First-principles data

DFT-r2SCAN run on hafnium(IV) carbide in Fm-3m, sodium diffusing interstitially finished: QTAIM (Bader) net atomic charge of Na at the saddle point = 0.70 e, μ(Na) at the transition state = 0 Bohr magnetons, transition-state relaxation volume = 19.3 Å^3, shortest Na–C separation in the transition-state geometry = 1.99 angstrom, shortest Na–Hf separation in the transition-state geometry = 2.13 angstrom